Within r2SCAN+rVV10//rev-vdW-DF2, cleavage of Si2H6* to 2 SiH3* on Si-terminated NiSi2(111) at 1.7 PF3 nm⁻² precoverage (slab cell with a surface area of 1.15 nm²) (remark: the same calculation in rev-vdW-DF2 missed its lab check on clean surfaces' barriers; only an estimate, as no saddle converged) is found to have an activation barrier from the adsorbed reactant of 0.75 eV, an energy of the transition state relative to the gas-phase reactant of 0.36 eV and an energy of the transition state less that on the clean surface, both relative to the gas of -0.15 eV.

Within r2SCAN+rVV10, CF4 adsorbed on H-terminated Ge(100)-(2×1) with one H per dimer atom (0.78 intact molecules per nm²) is found to have a shortest nonbonded distance from adsorbate F to surface Ge of 3.53 Å and a largest change in C-F bond length on adsorption of 0.004 Å.

V_O near the a-Al2O3/a-SiO2 interface (0.5 Å into the amorphous SiO2 from interface 1, total charge 0, reaction: the O vacancy + H2 → 2 H on its cations) was studied in r2SCAN + harmonic transition-state theory (remark: one path at one site in one model; only H's modes are counted; no tunnelling; not checked against measurements), where its kinetic isotope effect on the forward rate, hydrogen over deuterium (at 125 °C) equals 1.8, its kinetic isotope effect on the forward rate, hydrogen over deuterium (at 400 °C) equals 2.0, its kinetic isotope effect on the reverse rate, hydrogen over deuterium (at 125 °C) equals 2.5 and its kinetic isotope effect on the reverse rate, hydrogen over deuterium (at 400 °C) equals 1.8.

water attack on cluster-modeled Al2O3 (AlF2(H2O)-OAl(OH)2(H2O)) with Al-O bond rupture in aqueous solution (+3 explicit H2O, pure H2O, hydrolysis) was studied in ωB97M-V/SMD//B3LYP-D4 (remark: this method missed its lab check; includes the metal's uptake of water; the metal may hold too few waters; forms with a further bridge, which can be much lower, were left out), where its Gibbs energy of the product complex relative to the separated reactants (25 °C) equals -28.0 kJ/mol.

Within DD-r2SCAN, a Ti–Ca defect pair (Ti_Hf–Ca_Hf) in monoclinic hafnia in No. 14 (lowest-energy structure taken separately for each charge) (remark: not checked against measurements) is found to have a lowest principal value of the elastic dipole (positive if it expands the crystal) (charge -2, Fermi level at the valence band top) of -0.5 eV, a middle principal value of the elastic dipole (positive if it expands the crystal) (charge -2, Fermi level at the valence band top) of 6.2 eV and a highest principal value of the elastic dipole (positive if it expands the crystal) (charge -2, Fermi level at the valence band top) of 14.7 eV.

an O vacancy with added 2 H near the interface of monoclinic HfO2(001) on amorphous SiO2 (2.5 Å into the monoclinic HfO2 from interface 1) was studied in r2SCAN (remark: one site in one model; not checked against measurements), where its binding energy (positive if bound) relative to 2 free H atoms (Fermi level at the CBM of monoclinic HfO2) equals 5.73 eV.

Within harmonic transition-state theory on r2SCAN+rVV10//rev-vdW-DF2, the dissociation of adsorbed RuF5 into adsorbed RuF4 and F on CH3-precovered Ru(0001) (5.9 CH3 per nm²) (slab cell with a surface area of 1.02 nm²) (remark: the same calculation in rev-vdW-DF2 missed its lab check on clean surfaces' barriers; may be too fast, as any rise to the separated fragments isn't counted) is found to have a log10 of the forward rate constant in s⁻¹ (200 °C) of 4.2, a log10 of the forward rate constant in s⁻¹ (300 °C) of 5.8, a log10 of the forward rate constant in s⁻¹ (400 °C) of 6.9 and a log10 of the reaction probability per collision from the gas (300 °C, if the layer doesn't block it) of 0.0.

the homogeneous gas reaction Nb(CH3O)5 + O → Nb(CH3O)4(HCHO) + OH (abstraction by O) was studied in ωB97X-D3(BJ), where its reaction entropy at 298 K and 1 bar equals 32.2 J/(mol K) and its zero-point contribution to the reaction enthalpy equals -16.7 kJ/mol.

Within rev-vdW-DF2, the step Ir(1,5-COD)(Cp)* ⟶ Ir(cyclo[CCHCHCHCH])(1,5-COD)* + H* on the (100) surface of Ir (cod: 1,5-cyclooctadiene) (remark: this method missed its lab check) is found to have an activation barrier from the adsorbed reactant of 0.39 eV and an energy of the transition state relative to the gas-phase reactant of -1.39 eV.

a 5-atom Re cluster on β-Si3N4(10-10) with 4.5 NH2 and 4.5 NH per nm² (lowest flat-lying form) was studied in r2SCAN+rVV10, where its shortest Re-Re distance within the cluster equals 2.25 Å, its shortest distance to a surface N atom equals 2.27 Å, its net Bader charge on the cluster equals 0.00 e, its net Hirshfeld spin moment on the cluster equals 2.6 μB and its adhesion energy against the free cluster frozen in this shape (positive if bound) equals 4.25 eV.

Within r2SCAN ΔSCF, an O atom (neighbours Ga at 1.86 Å (which has 4 O), Ga at 2.08 Å (4 O), In at 2.13 Å (5 O), In at 2.47 Å (6 O); 2.46 Å from the defect) at an O vacancy (charge 0; the missing O was bonded to 1 In and 2 Ga; nearest metals In at 1.8 Å, Ga at 1.8 Å, Ga at 2.7 Å, Ga at 3.0 Å and In at 3.6 Å) in a-InGaO (In:Ga = 2:1) (remark: not checked against measurements; a learned potential made the glass; the structure isn't a minimum in HSE06; it may ionize in a larger cell) is found to have a core-level O 1s binding-energy shift (relative to its element's mean in the defect-free film) of 0.32 eV.

An O atom (bonded to 1 Ga and 2 Zn; to 1 In, 1 Ga and 1 Zn without the defect; 2.77 Å from the defect) at an O vacancy holding one H (charge -1; as H on metal; the missing O was bonded to 1 Ga and 2 Zn; nearest metals Ga at 1.8 Å, Zn at 1.9 Å, Zn at 2.5 Å, Ga at 2.9 Å and Zn at 3.4 Å) in non-crystalline In–Ga–Zn oxide with [In]:[Ga]:[Zn] = 1:3:6 was studied in r2SCAN (remark: such values missed their lab check; a learned potential made the glass; it may ionize in a larger cell; metals trap two of the electrons, and in HSE06 such forms are almost never as stable as charge +1), where its quadrupole coupling C_Q of ¹⁷O equals 5.24 MHz and its field-gradient asymmetry η equals 0.65.

Within rev-vdW-DF2, the band of the O-H stretch of OH bonded to Hf (the 2nd highest in wavenumber of 3 such; one mode per cell) at the reacting site before the step Hf-O-H* + InMe3 → Hf-O-InMe2* + CH4 (earlier: HfCl4 binds at O-H and loses Cl as HCl, then H2O replaces the grafted group's Cl with OH, releasing HCl (three times)) on OH-terminated α-cristobalite SiO2(101) with 4.9 single Si-OH groups per nm² (1.6 nm² per periodic cell) (remark: not checked against measurements) is found to have an infrared intensity (per cell, field normal to the surface) of 0.6 km/mol.

Within LDA, the WSi2N4/WSi2N4 bilayer at 0° twist in AbBcBbA BcCaCcB registry (-4% equibiaxial strain, bottom-up stacking notation, uppercase anions) (remark: not checked against measurements) is found to have a valence band maximum relative to the vacuum above of -5.820 eV and a conduction band minimum relative to the vacuum above of -3.385 eV.

Within HSE06 on r2SCAN geometries, an O atom (bonded to 1 In, 1 Ga and 1 Zn at 1.84 to 2.08 Å) in non-crystalline In–Ga–Zn oxide with [In]:[Ga]:[Zn] = 2:1:3 (non-defective cell, melt-quench realization 5) (remark: such values missed their lab check; a learned potential made the glass) is found to have a quadrupole coupling C_Q of ¹⁷O of 5.10 MHz.

Within rev-vdW-DF2//r2SCAN+rVV10, the reaction O(surface) + 2 HF(g) → 2 F(surface) + H2O(g) on TiO2 (anatase) (001) surface, clean before treatment, with O loss of 7.0 atoms/nm² compensated by 2 F per lost O (1.28 nm² slab cell) (remark: not checked against measurements; the starting surface has a lower form) is found to have a mean reaction energy (from zero up to this coverage) of -1.67 eV and a mean reaction energy (from 5.5 per nm² up to this coverage) of -1.25 eV.

Within DD-r2SCAN, a Li atom occupying a Ga lattice site (Li_Ga) in zinc-blende gallium phosphide in No. 216 (spin-polarized, total moment 1 μB at charge state -1 and 0 μB at charge state -2) (remark: such values missed their lab check) is found to have a vertical emission energy if radiative (electron capture at charge -1) of 1.67 eV and a vertical photoionization energy (hole release from charge -1) of 0.68 eV.

Within HSE06 on r2SCAN geometries, an In atom (bonded to 5 O; 2.67 Å from the defect) at interstitial H (charge +1; as a hydroxyl; nearest metals Zn at 2.4 Å, In at 2.6 Å, In at 2.7 Å, In at 2.7 Å and Zn at 3.0 Å) in a-InZnO (In:Zn = 2:1) (remark: such values missed their lab check, which had only other elements; a learned potential made the glass; includes a lasting rearrangement of the glass; the sign means little, as η is near 1) is found to have a quadrupole coupling C_Q of ¹¹⁵In of -275 MHz.

SiH3Cl* → SiH3* + Cl* on NiSi(111), Ni/Si termination, 1.9 OCH(CH3)CH2NMe2 per nm² precoverage (1.54 nm² cell, dmap: 1-dimethylamino-2-propoxide) was studied in optB88-vdW//rev-vdW-DF2 (remark: the same calculation in rev-vdW-DF2 missed its lab check on clean surfaces' barriers; the layer has a lower arrangement that the search missed; the barrier may be too low, as DFT didn't follow the whole path), where its activation barrier from the adsorbed reactant equals 0.12 eV, its reverse activation barrier from the separately adsorbed products equals 1.20 eV and its energy of the transition state relative to the gas-phase reactant equals -0.57 eV.

Within HSE06 ΔSCF on r2SCAN+rVV10 geometries, a surface O atom (bonded to Ga, and to C of the adsorbate; 0.4 Å above the adsorbate-free surface's top heavy atom) beside intact adsorbed hexafluoroacetylacetone (enol) on bare (010)-oriented β-Ga2O3 surface (coverage = 0.73/nm2) (remark: its lab check passed, but had no case like this; the surface is metastable, as it has a lower form; at best metastable, as a reacted form is lower; a bond of the surface opens) is found to have a core-level O 1s binding energy (from the vacuum level of the adsorbate-free surface, calibrated to one measured line) of 537.55 eV and a core-level O 1s binding-energy shift (relative to the substrate's own line) of 1.26 eV.

Ruddlesden-Popper Sr5Ti4O13 with 2 Sr replaced by Ba per 2 formula units (lowest arrangement found, stress-free, space group Aea2, the ideal Ruddlesden-Popper cell's axes a ≤ b, single domain at 0 K and fixed strain) was studied in LDA (remark: the same calculation in r2SCAN+rVV10 missed its lab check; functionals disagree on whether it's polar; the cell is polar, so this may be a frozen ferroelectric's response), where its permittivity between fields of ±1 MV/cm (along b) equals 168, its polarization induced by 1 MV/cm (along b) equals 14.81 μC/cm² and its energy density stored at 1 MV/cm (along b) equals 4.99 J/cm³.

An In atom (with a share of the trapped electrons; neighbours O at 2.07, 2.12, 2.17 and 2.50 Å; nearest metal In at 2.89 Å; 1.9 Å from the defect) at an O vacancy with one H 3.3 Å away (charge -1; as H on metal; the missing O was bonded to 3 In; the metals nearest to the vacant site are In at 1.4 Å, In at 1.9 Å, In at 2.3 Å, In at 3.1 Å and In at 3.8 Å) in amorphous In2O3 was studied in LAK on r2SCAN geometries (remark: such values missed their lab check, which had only other elements; a learned potential made the glass; metals trap two of the electrons, and in HSE06 such forms are almost never as stable as charge +1; the sign means little, as η is near 1), where its quadrupole coupling C_Q of ¹¹⁵In equals -171 MHz and its field-gradient asymmetry η equals 0.92.

Bi on Si's site next to interstitial C in diamond cubic Si in Fd-3m (net spin 0 μB at charge +1 and 1 μB at charge 0, in a metastable form at charge 0) was studied in DD-r2SCAN, where its transition level above valence band (+1/0) equals 0.58 eV and its transition level below conduction band (+1/0) equals 0.57 eV.

Within rev-vdW-DF2, the SiH2N(CH3)2–H bond-breaking step SiH3N(CH3)2* → SiH2N(CH3)2* + H* on Si-terminated Mo3Si(110) with 3.7 N(CH3)2 nm⁻² preadsorbed (slab cell with a surface area of 1.35 nm²) (remark: this method missed its lab check on clean surfaces' barriers; the layer rearranges into a higher form than its reference, and a lower one may exist; the search may have missed a lower arrangement of the layer) is found to have an activation barrier from the adsorbed reactant of 0.19 eV and an energy of the transition state less that on the clean surface, both relative to the gas of 1.02 eV.

Within LDA, gallium-doped ZrO2, antipolar orthorhombic phase (Pbca), 6.25% of cation sites doped, 1.56% of oxygen sites vacant as compensation (film constrained in plane to the (111) net of the polar phase, biaxially strained by -3%, own lowest-energy orientation, alloy modeled by one Zr30Ga2O63 SQS) (remark: not checked against measurements) is found to have a shortest edge of the pseudocubic cell of 4.923 Å, a middle edge of the pseudocubic cell of 4.989 Å and a longest edge of the pseudocubic cell of 5.143 Å.

gaseous Zr2(C6H15NSi)2(NMe2)4 in the saturated vapor over solid Zr2(C6H15NSi)2(NMe2)4 (C6H15NSi has SMILES CC[Si]([N-2])(CC)CC) (molecular crystal, SG P21/c, 2 f.u./primitive cell, hypothetical packing modeled on the Ti analog) was studied in r2SCAN-D4//rev-vdW-DF2 (remark: the same calculation in rev-vdW-DF2 missed its lab check on differences between like compounds; melting and decomposition are ignored; this method overstates metal-organics' vapor pressures, on average over tenfold), where its mole fraction (at the temperature where the vapor pressure is 1 Torr) equals 1.

the intermediate in the aqueous oxidation of the Ge-Si bond of Ge(SiH3)3-SiH3 (a cluster model of SiGe) by H2O2 with HF (3 further explicit waters, etchant at 1 mol/L, its parts already together, multistep oxidation; at this point: with the bond whole) was studied in B3LYP-D4/C-PCM, where its Ge-Si distance (bond to the leaving group) equals 2.427 Å.

Within rev-vdW-DF2, the CHCHCHCHCH* + O* → CHCHCHCHC* + OH* step on the (111) surface of Pt (remark: this method missed its lab check) is found to have an activation barrier from the separately adsorbed reactants of 1.29 eV.

An O atom (bonded to 4 Zn; 3.32 Å from the defect) at interstitial H (charge +1; as a hydroxyl; nearest metals Zn at 2.4 Å, Zn at 2.6 Å, Zn at 3.1 Å, Ga at 3.1 Å and Zn at 3.1 Å) in a-GaZnO (Ga:Zn = 1:5) was studied in LAK on r2SCAN geometries (remark: such values missed their lab check; a learned potential made the glass), where its quadrupole coupling C_Q of ¹⁷O equals 2.90 MHz.

Within HSE06 band edges on the r2SCAN+rVV10 line-up, a ferroelectric o-phase (Pca21) HfO2 (001) layer between two grounded Ti-terminated TiB2 (0001) contacts (8 cation layers thick, AlB2-type TiB2 strained to match the film, abrupt interfaces, single domain, polarization referenced to cubic fluorite) (remark: this method missed its lab check) is found to have an electron barrier (interface that the polarization points away from) of 1.51 eV, an electron barrier (interface that the polarization points toward) of 1.08 eV, a hole barrier (interface that the polarization points away from) of 4.60 eV and a hole barrier (interface that the polarization points toward) of 5.03 eV.

Within HSE06, a N–Hf defect pair (N_O–Hf_Al) in sapphire (aluminum oxide) (charge -1, spin 1/2, about C1 symmetry, nucleus: O with 3 Al at 1.81 to 2.05 Å and 1 Hf at 2.21 Å, 2.21 Å from the atom with the most spin) (remark: the sign means little, as η is near 1) is found to have a quadrupole coupling eQVzz/h of ¹⁷O of 2.43 MHz and a field-gradient asymmetry η of 0.95.

Within PBE0-D3(BJ)/SMD//B3LYP-D4, the breaking of the Si-C bond by H2O attack on Si(OH)3-CH3 (a molecular model of low-k organosilicate) in aqueous media (neat H₂O, direct path not via an adduct, 2 added explicit H₂O) (remark: this method missed its lab check) is found to have a Gibbs energy of the reactant complex relative to the separated reactants (25 °C) of 8.8 kJ/mol, a Gibbs energy of the transition state relative to the separated reactants (Si-O forms, Si-C breaks and 3 H transfers, 25 °C) of 207.1 kJ/mol and a Gibbs energy of the product complex relative to the separated reactants (25 °C) of -71.7 kJ/mol.